DFT results

InAlO3 (space group C2/m), (100) surface / r²SCAN / ionization potential: 6.9 eV
tetragonal scheelite VBiO₄, (1 0 1) surface / r²SCAN / ionization potential: 6.3 eV
Mg₂AsI₆Br (space group P1̄), (0 0 1) surface / r²SCAN / ionization potential: 6.6 eV
anorpiment (As2S3) (space group P-1), (001) surface / r²SCAN+D4 / ionization potential: 5.8 eV
CuAlAs4 (space group P41), (210) surface / r²SCAN / ionization potential: 5.2 eV
Tl2Cd2O3 (space group P21/c), (11-1) surface / r²SCAN / ionization potential: 4.4 eV
Cs2RbKHf2Mo2N8 (space group P21), (101) surface / r²SCAN / ionization potential: 3.2 eV
CaB₂C₁₆ (space group C2/m), (0 0 1) surface / r²SCAN / ionization potential: 2.2 eV
Cs2NaGaOS2 (space group P21/c), (110) surface / r²SCAN / ionization potential: 4.0 eV
HfTa3O6 (space group R-3), (10-11) surface / r²SCAN / ionization potential: 4.2 eV
SrSmFeO4 (space group Aem2), (100) surface / r²SCAN+U (remark: 4f levels left out) / ionization potential: 5.3 eV
Hf₃YKCN₄ (space group R3m), (112̄0) surface / r²SCAN / ionization potential: 2.8 eV
Hf₂LiN₃ (space group Immm), (0 1 0) surface / r²SCAN / ionization potential: 4.3 eV
GaZnON (space group Pmc2₁), (0 1 0) surface / r²SCAN / ionization potential: 4.8 eV
Cu2CdSiS4 (space group P-42m), (001) surface / r²SCAN / ionization potential: 4.8 eV
Ga₂TeSe₂ (space group Pmmn), (0 0 1) surface / r²SCAN+rVV10 / ionization potential: 4.3 eV